Mg2Ge3O8 (space group C2/m, monoclinic), wavelength: 589 by HSE06 with independent particles, at long wavelengths -> HSE06 independent-particle refractive index in the long-wavelength limit 1.77, static birefringence Δn (HSE06, IPA) 0.050
Ba2SrUO6 (space group R-3, rhombohedral), wavelength: 193 by HSE06 with independent particles, at long wavelengths -> HSE06 independent-particle refractive index in the long-wavelength limit 1.93, static birefringence Δn (HSE06, IPA) 0.024